{"compound": "a-SiO2 with OH:Si = 1:6 (Si36O75H6 cell)", "system": "one H2O molecule, site of lowest insertion energy in one supercell, nearest atom of the unperturbed glass 1.99 Å from its center, tightest contact O–H 1.74 Å, thermal motion neglected", "method": "r²SCAN+rVV10", "remark": "the glass is a bond-switching model", "ω_harm of the guest (7th highest mode, fixed host) [cm⁻¹]": 260, "ω_harm of the guest (8th highest mode, fixed host) [cm⁻¹]": 210, "ω_harm of the guest (9th highest mode, fixed host) [cm⁻¹]": 180}
{"compound": "porous methylated silica glass (SiCOH) containing two CH3 groups per three Si (modeled by Si27C18O45H54)", "system": "one CH4 molecule, guest at the transition state in a single cell's bottleneck, centred 2.66 Å from the closest atom of the undisturbed network, shortest nonbonded contact H···H = 2.25 Å", "method": "r²SCAN+rVV10", "remark": "the glass is a bond-switching model; one of the path's saddles is unconfirmed, so the barrier may be too low", "largest harmonic wavenumber of the guest species with the host immobilized [cm⁻¹]": 3150, "2nd highest harmonic eigenfrequency of the guest with the glass immobilised [cm⁻¹]": 3130, "3rd highest guest harmonic frequency in the frozen-host approximation [cm⁻¹]": 3120, "ω_harm of the guest (4th highest mode, fixed host) [cm⁻¹]": 3010, "ω_harm of the guest (5th highest mode, fixed host) [cm⁻¹]": 1550, "ω_harm of the guest (6th highest mode, fixed host) [cm⁻¹]": 1540}
{"compound": "amorphous SiO2 of low density", "system": "one He atom, at one cell's lowest site, centred 3.04 Å from the nearest atom of the undisturbed glass, closest contact He to O 3.04 Å, at rest", "method": "r²SCAN+rVV10", "remark": "the glass is a bond-switching model", "largest harmonic wavenumber of the guest species with the host immobilized [cm⁻¹]": 110}
{"compound": "a-C:H with a hydrogen content of 36 at.% (simulation cell C96H54)", "system": "one NH3 molecule, most favorable site in one cell, center to nearest glass atom 2.31 Å before insertion, shortest contact after insertion 2.04 Å for H–H, no thermal motion", "method": "r²SCAN+rVV10", "remark": "the glass is a bond-switching model; for the intact gas, which may also react with the glass", "largest harmonic wavenumber of the guest species with the host immobilized [cm⁻¹]": 3560, "2nd highest harmonic eigenfrequency of the guest with the glass immobilised [cm⁻¹]": 3520, "3rd highest guest harmonic frequency in the frozen-host approximation [cm⁻¹]": 3410, "ω_harm of the guest (4th highest mode, fixed host) [cm⁻¹]": 1640, "ω_harm of the guest (5th highest mode, fixed host) [cm⁻¹]": 1630, "ω_harm of the guest (6th highest mode, fixed host) [cm⁻¹]": 1080}
{"compound": "SiOCN (amorphous, 11 at% H, model formula Si40O40N18C10H14)", "system": "one Ar atom, at one cell's bottleneck, in a ring of 8 Si, 1 C, 2 N and 5 O atoms, centred 2.12 Å from the nearest atom of the undisturbed glass, closest contact Ar to H 2.34 Å, at the transition state", "method": "r²SCAN+rVV10", "remark": "the glass is a bond-switching model", "largest harmonic wavenumber of the guest species with the host immobilized [cm⁻¹]": 180, "2nd highest harmonic eigenfrequency of the guest with the glass immobilised [cm⁻¹]": 160}
{"compound": "SiBCN (amorphous, 8 at% H, model formula Si28B24N54C8H10)", "system": "one Kr atom, at one cell's bottleneck, in a ring of 5 Si, 4 B, 1 C and 8 N atoms, centred 1.68 Å from the nearest atom of the undisturbed glass, closest contact Kr to H 1.94 Å, at the transition state", "method": "r²SCAN+rVV10", "remark": "the glass is a bond-switching model", "largest harmonic wavenumber of the guest species with the host immobilized [cm⁻¹]": 190, "2nd highest harmonic eigenfrequency of the guest with the glass immobilised [cm⁻¹]": 90}
{"compound": "organosilicate glass (SiCOH) with 25% of the bridging O atoms replaced by CH2 (Si32C16O48H32 supercell)", "system": "one triplet O2 molecule, at one cell's bottleneck, in a ring of 7 Si, 1 C and 6 O atoms, centred 2.02 Å from the nearest atom of the undisturbed glass, closest contact O to H 2.19 Å, at the transition state", "method": "r²SCAN+rVV10", "remark": "the glass is a bond-switching model; the search can miss sites where the gas takes an electron or reacts", "largest harmonic wavenumber of the guest species with the host immobilized [cm⁻¹]": 1620, "2nd highest harmonic eigenfrequency of the guest with the glass immobilised [cm⁻¹]": 270, "3rd highest guest harmonic frequency in the frozen-host approximation [cm⁻¹]": 250, "ω_harm of the guest (4th highest mode, fixed host) [cm⁻¹]": 200, "ω_harm of the guest (5th highest mode, fixed host) [cm⁻¹]": 140}
{"compound": "hydrogenated amorphous silicon carbide (a-SiC:H, 42 at.% H, Si40C44H60 cell)", "system": "one N2 molecule, site of lowest insertion energy in one supercell, nearest atom of the unperturbed glass 2.3 Å from its center, tightest contact N–H 2.43 Å, thermal motion neglected", "method": "r²SCAN+rVV10", "remark": "the glass is a bond-switching model", "largest harmonic wavenumber of the guest species with the host immobilized [cm⁻¹]": 2470, "2nd highest harmonic eigenfrequency of the guest with the glass immobilised [cm⁻¹]": 190, "3rd highest guest harmonic frequency in the frozen-host approximation [cm⁻¹]": 190, "ω_harm of the guest (4th highest mode, fixed host) [cm⁻¹]": 140, "ω_harm of the guest (5th highest mode, fixed host) [cm⁻¹]": 100, "ω_harm of the guest (6th highest mode, fixed host) [cm⁻¹]": 50}
{"compound": "H-free a-SiO_xC_y with 9 at.% C (cell composition Si42C10O64)", "system": "one Ne atom, site of lowest insertion energy in one supercell, nearest atom of the unperturbed glass 2.92 Å from its center, tightest contact Ne–O 2.93 Å, thermal motion neglected", "method": "r²SCAN+rVV10", "remark": "the glass is a bond-switching model", "largest harmonic wavenumber of the guest species with the host immobilized [cm⁻¹]": 90, "2nd highest harmonic eigenfrequency of the guest with the glass immobilised [cm⁻¹]": 60, "3rd highest guest harmonic frequency in the frozen-host approximation [cm⁻¹]": 40}
{"compound": "fluorosilicate glass (SiOF) with 7% F (modelled as Si36F8O68)", "system": "one HCl molecule, at one cell's lowest site, centred 3.23 Å from the nearest atom of the undisturbed glass, closest contact H to F 2.10 Å, at rest", "method": "r²SCAN+rVV10", "remark": "the glass is a bond-switching model", "largest harmonic wavenumber of the guest species with the host immobilized [cm⁻¹]": 2880, "2nd highest harmonic eigenfrequency of the guest with the glass immobilised [cm⁻¹]": 290, "3rd highest guest harmonic frequency in the frozen-host approximation [cm⁻¹]": 240, "ω_harm of the guest (4th highest mode, fixed host) [cm⁻¹]": 70, "ω_harm of the guest (5th highest mode, fixed host) [cm⁻¹]": 60, "ω_harm of the guest (6th highest mode, fixed host) [cm⁻¹]": 40}
{"compound": "GeS2 in non-crystalline form", "system": "one Ar atom, TS geometry at one supercell's bottleneck, centred 2.34 Å from the nearest atom of the empty host, with a closest Ar–S contact of 3.11 Å", "method": "r²SCAN+rVV10", "remark": "a learned potential made the glass; what the saddle joins is unconfirmed; the barrier is only a lower bound for its path", "largest harmonic wavenumber of the guest species with the host immobilized [cm⁻¹]": 160, "2nd highest harmonic eigenfrequency of the guest with the glass immobilised [cm⁻¹]": 70}
{"compound": "borophosphosilicate glass with a 3:2:14 molar ratio of boron to phosphorus to silicon (model composition Si28B6P4O75)", "system": "one HF molecule, site of lowest insertion energy in one supercell, nearest atom of the unperturbed glass 2.58 Å from its center, tightest contact H–O 1.56 Å, thermal motion neglected", "method": "r²SCAN+rVV10", "remark": "the glass is a bond-switching model; for the intact gas, which may also react with the glass", "largest harmonic wavenumber of the guest species with the host immobilized [cm⁻¹]": 3110, "2nd highest harmonic eigenfrequency of the guest with the glass immobilised [cm⁻¹]": 860, "3rd highest guest harmonic frequency in the frozen-host approximation [cm⁻¹]": 830, "ω_harm of the guest (4th highest mode, fixed host) [cm⁻¹]": 230, "ω_harm of the guest (5th highest mode, fixed host) [cm⁻¹]": 90, "ω_harm of the guest (6th highest mode, fixed host) [cm⁻¹]": 80}
{"compound": "Si4O5N2 in non-crystalline form", "system": "one HCl molecule, transition-state structure in a ring of 7 Si, 3 N and 4 O atoms at the bottleneck of a single cell, with a closest contact of 1.55 Å (H–O), centered 2.14 Å from the nearest atom in the unperturbed amorphous network", "method": "r²SCAN+rVV10", "remark": "a learned potential made the glass; for the intact gas, which may also react with the glass; a lower path may be missing; the top is approximate, as no saddle converged", "largest harmonic wavenumber of the guest species with the host immobilized [cm⁻¹]": 2420, "2nd highest harmonic eigenfrequency of the guest with the glass immobilised [cm⁻¹]": 790, "3rd highest guest harmonic frequency in the frozen-host approximation [cm⁻¹]": 500, "ω_harm of the guest (4th highest mode, fixed host) [cm⁻¹]": 310, "ω_harm of the guest (5th highest mode, fixed host) [cm⁻¹]": 220}
{"compound": "amorphous sp²-bonded BN", "system": "one Xe atom, at one cell's bottleneck, in a ring of 7 B and 7 N atoms, centred 1.55 Å from the nearest atom of the undisturbed glass, closest contact Xe to B 2.44 Å, at the transition state", "method": "r²SCAN+rVV10", "remark": "the glass is a bond-switching model; bonds of the glass change", "largest harmonic wavenumber of the guest species with the host immobilized [cm⁻¹]": 220, "2nd highest harmonic eigenfrequency of the guest with the glass immobilised [cm⁻¹]": 150}
{"compound": "organosilicate glass (SiCOH) with one methyl group to each Si (modelled as Si22C22O33H66)", "system": "one CO2 molecule, at one cell's bottleneck, centred 2.23 Å from the nearest atom of the undisturbed glass, closest contact O to H 2.40 Å, at the transition state", "method": "r²SCAN+rVV10", "remark": "the glass is a bond-switching model; one of the path's saddles is unconfirmed, so the barrier may be too low", "largest harmonic wavenumber of the guest species with the host immobilized [cm⁻¹]": 2410, "2nd highest harmonic eigenfrequency of the guest with the glass immobilised [cm⁻¹]": 1350, "3rd highest guest harmonic frequency in the frozen-host approximation [cm⁻¹]": 640, "ω_harm of the guest (4th highest mode, fixed host) [cm⁻¹]": 640, "ω_harm of the guest (5th highest mode, fixed host) [cm⁻¹]": 150, "ω_harm of the guest (6th highest mode, fixed host) [cm⁻¹]": 70}
{"compound": "x = 1.5 composition of a-SiOₓ modeled by Si44O66", "system": "one H2O molecule, site of lowest insertion energy in one supercell, nearest atom of the unperturbed glass 2.61 Å from its center, tightest contact H–O 1.98 Å, thermal motion neglected", "method": "r²SCAN+rVV10", "remark": "the glass is a bond-switching model", "ω_harm of the guest (7th highest mode, fixed host) [cm⁻¹]": 210, "ω_harm of the guest (8th highest mode, fixed host) [cm⁻¹]": 120, "ω_harm of the guest (9th highest mode, fixed host) [cm⁻¹]": 110}
{"compound": "hydrogenated amorphous silicon carbonitride (SiCN:H) with 39% H (modelled as Si36N22C28H54)", "system": "one He atom, at one cell's bottleneck, centred 2.11 Å from the nearest atom of the undisturbed glass, closest contact He to H 2.24 Å, at the transition state", "method": "r²SCAN+rVV10", "remark": "the glass is a bond-switching model", "largest harmonic wavenumber of the guest species with the host immobilized [cm⁻¹]": 230, "2nd highest harmonic eigenfrequency of the guest with the glass immobilised [cm⁻¹]": 160}
{"compound": "hydrogenated amorphous silicon, with 10% H (modelled as H12Si108)", "system": "one triplet O2 molecule, at one cell's lowest site, centred 2.22 Å from the nearest atom of the undisturbed glass, closest contact O to H 2.35 Å, at rest", "method": "r²SCAN+rVV10", "remark": "a learned potential made the glass; the search can miss sites where the gas takes an electron or reacts; for the intact gas, which may also react with the glass", "largest harmonic wavenumber of the guest species with the host immobilized [cm⁻¹]": 1450, "2nd highest harmonic eigenfrequency of the guest with the glass immobilised [cm⁻¹]": 170, "3rd highest guest harmonic frequency in the frozen-host approximation [cm⁻¹]": 130, "ω_harm of the guest (4th highest mode, fixed host) [cm⁻¹]": 100, "ω_harm of the guest (5th highest mode, fixed host) [cm⁻¹]": 80, "ω_harm of the guest (6th highest mode, fixed host) [cm⁻¹]": 60}
{"compound": "Si46N32C26H28 model of a-SiCN:H at 21 at% H", "system": "one CO2 molecule, site of lowest insertion energy in one supercell, nearest atom of the unperturbed glass 2.15 Å from its center, tightest contact O–H 2.18 Å, thermal motion neglected", "method": "r²SCAN+rVV10", "remark": "the glass is a bond-switching model; for the intact gas, which may also react with the glass", "largest harmonic wavenumber of the guest species with the host immobilized [cm⁻¹]": 2400, "2nd highest harmonic eigenfrequency of the guest with the glass immobilised [cm⁻¹]": 1350, "3rd highest guest harmonic frequency in the frozen-host approximation [cm⁻¹]": 620, "ω_harm of the guest (4th highest mode, fixed host) [cm⁻¹]": 590, "ω_harm of the guest (5th highest mode, fixed host) [cm⁻¹]": 150, "ω_harm of the guest (6th highest mode, fixed host) [cm⁻¹]": 140}
{"compound": "OSG (SiCOH) with one methyl group per three Si atoms (modeled as Si30C10O55H30)", "system": "one CO2 molecule, site of lowest insertion energy in one supercell, nearest atom of the unperturbed glass 2.47 Å from its center, tightest contact C–H 2.62 Å, thermal motion neglected", "method": "r²SCAN+rVV10", "remark": "the glass is a bond-switching model", "ω_harm of the guest (7th highest mode, fixed host) [cm⁻¹]": 80, "ω_harm of the guest (8th highest mode, fixed host) [cm⁻¹]": 70, "ω_harm of the guest (9th highest mode, fixed host) [cm⁻¹]": 40}
{"compound": "InGaZnO4 in non-crystalline form", "system": "one H2O molecule, site of lowest insertion energy in one supercell, nearest atom of the unperturbed glass 2.09 Å from its center, tightest contact H–O 1.45 Å, thermal motion neglected", "method": "r²SCAN+rVV10", "remark": "a learned potential made the glass; for the intact gas, which may also react with the glass", "ω_harm of the guest (7th highest mode, fixed host) [cm⁻¹]": 500, "ω_harm of the guest (8th highest mode, fixed host) [cm⁻¹]": 310, "ω_harm of the guest (9th highest mode, fixed host) [cm⁻¹]": 170}
{"compound": "amorphous SiN:H containing 20 at.% hydrogen (modeled as Si44N62H26)", "system": "one NO molecule, TS geometry at one supercell's bottleneck, centred 0.99 Å from the nearest atom of the empty host, with a closest N–Si contact of 1.99 Å", "method": "r²SCAN+rVV10", "remark": "the glass is a bond-switching model; the search can miss sites where the gas takes an electron or reacts; for the intact gas, which may also react with the glass; the gas reacts beyond the saddle; the gas is partly an ion, which semilocal DFT favours; some of the gas's spin passes to the glass", "largest harmonic wavenumber of the guest species with the host immobilized [cm⁻¹]": 1720, "2nd highest harmonic eigenfrequency of the guest with the glass immobilised [cm⁻¹]": 440, "3rd highest guest harmonic frequency in the frozen-host approximation [cm⁻¹]": 380, "ω_harm of the guest (4th highest mode, fixed host) [cm⁻¹]": 320, "ω_harm of the guest (5th highest mode, fixed host) [cm⁻¹]": 310}
{"compound": "HfO2 in non-crystalline form", "system": "one Ne atom, transition-state structure in the ring of 4 Hf and 4 O forming one cell's limiting constriction, whose centre lies 1.37 Å from the nearest atom of the undistorted network, shortest contact 2.12 Å from guest Ne to host O", "method": "r²SCAN+rVV10", "remark": "a learned potential made the glass; bonds of the glass change", "largest harmonic wavenumber of the guest species with the host immobilized [cm⁻¹]": 490, "2nd highest harmonic eigenfrequency of the guest with the glass immobilised [cm⁻¹]": 370}
{"compound": "Zr2Al2O7 in non-crystalline form", "system": "one He atom, transition-state structure in a ring of 3 Al, 1 Zr and 4 O atoms at the bottleneck of a single cell, with a closest contact of 1.97 Å (He–O), centered 1.66 Å from the nearest atom in the unperturbed amorphous network", "method": "r²SCAN+rVV10", "remark": "a learned potential made the glass", "largest harmonic wavenumber of the guest species with the host immobilized [cm⁻¹]": 880, "2nd highest harmonic eigenfrequency of the guest with the glass immobilised [cm⁻¹]": 730}